First-principles data

Formula & Space group & Case & Method & Result & expt. \\
\hline
Au2Cu3NiBi2 & Amm2, No. 38 & - & r2SCAN & mean density of states in a window of roughly ±0.2 eV centred on EF 0.401 states/eV per atom & - \\
Sc5IrIn4 & P4/mmm, No. 123 & +1% biaxial strain parallel to (001) & vdW-DF-C09 & mean density of states in a window of roughly ±0.2 eV centred on EF 0.772 states/eV per atom & - \\
LaIr2Sn2 & I4/mmm, No. 139 & - & PBEsol & mean density of states in a window of roughly ±0.2 eV centred on EF 0.435 states/eV per atom; Voigt–Reuss–Hill shear modulus 54.42 GPa; polycrystalline Young's modulus (Hill) 142.7 GPa; C11 179.5 GPa; C12 104.0 GPa; C13 92.51 GPa & - \\
CoRu3Ni3 & Imm2 & - & HSE06 & mean density of states in a window of roughly ±0.2 eV centred on EF 0.449 states/eV per atom; spin polarization ratio near the Fermi energy -14.92 %; largest atomic spin magnetic moment 2.240 Bohr magnetons & - \\
SrMnP & P4/nmm & - & PBEsol+SOC & mean density of states in a window of roughly ±0.2 eV centred on EF 0.646 states/eV per atom; largest atomic spin magnetic moment 1.544 Bohr magnetons; maximum on-site orbital magnetic moment (absolute value) 0.022 Bohr magnetons & - \\
CaMg2La & Fm-3m, No. 225 & - & LDA & mean density of states in a window of roughly ±0.2 eV centred on EF 1.003 states/eV per atom; average band velocity magnitude at EF 3.272 10⁵ m/s & - \\
Ti3MoCu3 & R3m, No. 160 & at 1.5 GPa & SOGGA & mean density of states in a window of roughly ±0.2 eV centred on EF 0.946 states/eV per atom & - \\
RuWO5 & Amm2 & +1.5% biaxial strain in the (100) plane & PBEsol & mean density of states in a window of roughly ±0.2 eV centred on EF 0.237 states/eV per atom; E_strain 8.425 meV per atom; direction-averaged in-plane stress σip (positive for tension) 7.222 GPa & - \\
NbNi2Fe & P4/mmm, No. 123 & - & WC & mean density of states in a window of roughly ±0.2 eV centred on EF 0.988 states/eV per atom; average band velocity magnitude at EF 2.579 10⁵ m/s; spin polarization ratio near the Fermi energy -49.90 %; largest atomic spin magnetic moment 2.207 Bohr magnetons & - \\
Sc3FeGa3Ge2 & P-62m, No. 189 & +2% biaxial strain parallel to (10-10) & r2SCAN & mean density of states in a window of roughly ±0.2 eV centred on EF 0.246 states/eV per atom; E_strain 8.590 meV per atom; direction-averaged in-plane stress σip (positive for tension) 3.921 GPa & - \\
YHf2Al4 & I4/mmm, No. 139 & -0.8% biaxial strain parallel to (001) & vdW-DF-C09 & mean density of states in a window of roughly ±0.2 eV centred on EF 0.788 states/eV per atom & - \\
Fe2PdNi6 & C2/m, No. 12 & - & HISS & mean density of states in a window of roughly ±0.2 eV centred on EF 0.288 states/eV per atom; spin polarization ratio near the Fermi energy -28.44 %; largest atomic spin magnetic moment 3.510 Bohr magnetons & - \\
TaNbCo4Mo2 & P-4m2, No. 115 & in the TaNbW4Mo2 lattice & OFR2 & mean density of states in a window of roughly ±0.2 eV centred on EF 1.130 states/eV per atom; spin polarization ratio near the Fermi energy -10.86 %; largest atomic spin magnetic moment 1.996 Bohr magnetons & - \\
Sc5Ag4In & P4/mmm, No. 123 & +0.75% biaxial strain parallel to (001) & TPSS & mean density of states in a window of roughly ±0.2 eV centred on EF 0.884 states/eV per atom & - \\
In4NAs3 & Pmm2, No. 25 & in the In4NP3 lattice & PBEsol+D3(BJ) & mean density of states in a window of roughly ±0.2 eV centred on EF 0.046 states/eV per atom & - \\
Ti2NbN3 & Immm, No. 71 & -3% biaxial strain parallel to (010) & LAK & mean density of states in a window of roughly ±0.2 eV centred on EF 0.401 states/eV per atom & - \\
Fe5Ge & P4/mmm & - & AM05 & mean density of states in a window of roughly ±0.2 eV centred on EF 0.824 states/eV per atom; spin polarization ratio near the Fermi energy -44.88 %; largest atomic spin magnetic moment 2.527 Bohr magnetons & - \\
Rb2MoF6 & P-3m1 & on the lattice of Cs2MoF6 & PBEsol & mean density of states in a window of roughly ±0.2 eV centred on EF 0.891 states/eV per atom; spin polarization ratio near the Fermi energy 100 %; largest atomic spin magnetic moment 1.672 Bohr magnetons & - \\
half-Heusler MgCuSb & - & +3% biaxial strain parallel to (001) & LAK & mean density of states in a window of roughly ±0.2 eV centred on EF 0.130 states/eV per atom; E_strain 10.70 meV per atom; direction-averaged in-plane stress σip (positive for tension) 2.936 GPa & - \\
ScZr2Au3Al3 & Amm2, No. 38 & - & HSE06 & mean density of states in a window of roughly ±0.2 eV centred on EF 0.300 states/eV per atom & - \\
HfMnSe4 & C2/m, No. 12 & - & HSE06 & mean density of states in a window of roughly ±0.2 eV centred on EF 0.165 states/eV per atom; spin polarization ratio near the Fermi energy 85.60 %; largest atomic spin magnetic moment 3.801 Bohr magnetons & - \\
Cu3CaTe4 & P-43m, No. 215 & - & PBEsol & mean density of states in a window of roughly ±0.2 eV centred on EF 0.743 states/eV per atom & - \\
NiSn & C2/m, No. 12 & - & HSE06 & mean density of states in a window of roughly ±0.2 eV centred on EF 0.239 states/eV per atom & - \\
zinc(II) selenide (ZnSe) & P63/mmc, No. 194 & - & OFR2 & mean density of states in a window of roughly ±0.2 eV centred on EF 0.132 states/eV per atom & - \\
V2Au & C2/m, No. 12 & - & LDA & mean density of states in a window of roughly ±0.2 eV centred on EF 1.009 states/eV per atom & - \\
ZnSiSe & P3m1, No. 156 & - & LDA & mean density of states in a window of roughly ±0.2 eV centred on EF 0.304 states/eV per atom; average band velocity magnitude at EF 9.195 10⁵ m/s & - \\
Co3Cu2Ni & C2/m, No. 12 & - & SOGGA11 & mean density of states in a window of roughly ±0.2 eV centred on EF 1.082 states/eV per atom; spin polarization ratio near the Fermi energy -65.64 %; largest atomic spin magnetic moment 1.503 Bohr magnetons & - \\
B2 CoFe & - & +1.5% biaxial strain parallel to (110) & LDA+SOC & mean density of states in a window of roughly ±0.2 eV centred on EF 0.999 states/eV per atom; largest atomic spin magnetic moment 2.621 Bohr magnetons; maximum on-site orbital magnetic moment (absolute value) 0.068 Bohr magnetons & unstrained CoFe (Pm-3m): ordered moment 2.9 μB (for Fe) \\
Cu4Ag3Sn3 & P3m1, No. 156 & -4.5% biaxial strain parallel to (0001) & r2SCAN & mean density of states in a window of roughly ±0.2 eV centred on EF 0.347 states/eV per atom; E_strain 26.49 meV per atom; direction-averaged in-plane stress σip (positive for tension) -5.189 GPa & - \\
TiNb3CN3 & P3m1, No. 156 & - & MS2 & mean density of states in a window of roughly ±0.2 eV centred on EF 0.427 states/eV per atom & - \\
Fe3Cu4 & R3 & - & HSE06 & mean density of states in a window of roughly ±0.2 eV centred on EF 0.306 states/eV per atom; spin polarization ratio near the Fermi energy -28.50 %; largest atomic spin magnetic moment 3.186 Bohr magnetons & - \\
Hg3GeS2Se2 & Cmmm & on the lattice of Pb3GeS2Se2 & LDA & mean density of states in a window of roughly ±0.2 eV centred on EF 0.417 states/eV per atom & - \\